Calculated properties

## PtNi3GeSi3 (space group Pm)
DFT-PBEsol results
V/N: 13.0 Å³/atom

## Ba2BiTaO6 (space group Pmm2), biaxially strained by +4.5% in the (001) plane
DFT-PBE results
V/N: 18.3 Å³/atom

## CuBiNF (space group P3m1)
DFT (r2SCAN) results
harmonic average of the effective mass of holes over crystal directions: 2.321 m₀

## cubic perovskite yttrium orthoaluminate
DFT-PBE results
C44: 146.5 GPa

## CsPbBrCl2 perovskite (space group P4/mmm), uniaxially strained by +2.25% along [001]
DFT-PBEsol results
a-axis lattice constant: 5.604 angstrom
c-axis lattice parameter: 6.035 angstrom
ρ_calc: 4.301 g/cm³
mean NN distance: 3.077 angstrom
distance from cesium to the closest atom in its first coordination shell: 3.963 angstrom
first-shell Cs bond distance (max.): 4.118 angstrom

## HfZr2TaSe8 (space group R3m), pressurized to 4 GPa
DFT-PBEsol results
electronic DOS in a window of about ±0.4 eV centered on the Fermi energy: 0.415 states/eV per atom

## Fe2O3 (space group R-3c)
DFT-PBE results
electronic DOS in a window of about ±0.2 eV centered on the Fermi energy: 0.753 states/eV per atom
spin polarization near the Fermi level: -99.75 %
largest local spin magnetic moment μ_spin: 0.908 Bohr magnetons
lab value: Fe2O3 (α, corundum, R-3c): ordered moment 5 μB (for Fe)

## B2NP (space group Pmm2)
r2SCAN+rVV10 results
computed bandgap energy: 0.57 eV

## Cs2Zn3ZrF12 (space group R-3m), biaxially strained by +2.4% in the (0001) plane
DFT (r2SCAN) results
V/N: 17.5 Å³/atom

## HfNiSi2 (space group P4/mmm)
MACE-MPA-0 (machine-learned potential) results
lowest Γ-point phonon frequency excluding acoustic modes (imaginary reported as negative): -28.11 cm-1

## BaInBi (space group P63/mmc)
DFT-PBEsol results
ρ_calc: 7.043 g/cm³
mean NN distance: 3.275 angstrom
a-axis lattice constant: 5.224 angstrom
c-axis lattice parameter: 9.201 angstrom
mean distance between the indium site and the 3 closest atoms: 3.016 angstrom

## Gd2Cr3Mn9As7 (space group P-6)
PBE+U results
V/N: 14.9 Å³/atom

## AlB5N6 (space group P3m1), +2% uniaxial strain along [1-100], other dimensions held
DFT-PBEsol results
computed bandgap energy: 3.29 eV

## InGa2Sb3 (space group P3m1)
PET-OMAD-S (machine-learned potential) results
enthalpy of formation: -0.09 eV/atom

## Hg2CdSTe2 (space group Imm2)
DFT-PBEsol results
ρ_calc: 7.106 g/cm³
mean NN distance: 2.693 angstrom
a-axis lattice constant: 4.474 angstrom
cell parameter along the b axis: 4.479 angstrom
c-axis lattice parameter: 18.68 angstrom
mean distance between the cadmium site and the 4 closest atoms: 2.687 angstrom

## ordered Ba0.5Ca0.5Mo0.5W0.5O4 (space group I-4)
DFT-PBE results
remark: doubtful
harmonic average of the effective mass of holes over crystal directions: 2.591 m₀

## ZrPtS4 (space group C2/m), biaxially strained by +1.5% in the (100) plane
DFT-PBE results
computed lowest direct bandgap: 0.700 eV

## CoNi2CuAl4 (space group Pmmm)
PET-OMat-S (machine-learned potential) results
VRH shear modulus G: 66.99 GPa
aggregate Young's modulus Y (VRH): 174.8 GPa

## Lu2GaBiO6 (space group P-6m2)
DFT (LDA) results
harmonic average of the effective mass of holes over crystal directions: 0.949 m₀

## La2Pd2ZnSn (space group Pc)
PET-OMat-S (machine-learned potential) results
V/N: 24.0 Å³/atom

## HfVN2 (space group P4/mmm), alternating spin-up and spin-down (100) planes
DFT-PBEsol results
a-axis lattice constant: 3.063 angstrom
c-axis lattice parameter: 4.360 angstrom
ρ_calc: 10.45 g/cm³
mean NN distance: 2.166 angstrom

## CdHg2Te3 (space group Imm2), biaxially strained by +1.2% in the (001) plane
Stillinger-Weber (force field) results
V/N: 34.1 Å³/atom

## Sr2TiRuO6 (space group P4/mmm), pressurized to 10 GPa
DFT (r2SCAN) results
remark: doubtful
electronic DOS in a window of about ±0.2 eV centered on the Fermi energy: 0.133 states/eV per atom
spin polarization near the Fermi level: -81.32 %

## YGa2AlN4 (space group Pm), uniaxially strained by +1.6% along [100]
DFT (LDA) results
E(ε) − E(0): 1.625 meV/atom
uniaxial stress (+ tensile, − compressive): 2.795 GPa